Computed values

## reaction MoOCl4* + SiCl3* → MoOCl3* + SiCl4* on Si-terminated hexagonal MoSi2(10-11)
r2SCAN+rVV10//rev-vdW-DF2 results
remark: the same calculation in rev-vdW-DF2 missed its lab check; further bonds break past the saddle
E$_{act}$ vs. separately adsorbed reactants: 1.07 eV

## In–Pb pair (neutral atoms, isolated), lowest electronic state found, classical scattering by the repulsive part of the potential, by centre-of-mass energy
scalar-relativistic Hartree-Fock results
remark: not checked against measurements
diffusion cross-section Q⁽¹⁾ at E = 100 eV: 5.96 Å²
diffusion cross-section Q⁽¹⁾ at E = 300 eV: 3.95 Å²
diffusion cross-section Q⁽¹⁾ at E = 1000 eV: 2.28 Å²
diffusion cross-section Q⁽¹⁾ at E = 3000 eV: 1.27 Å²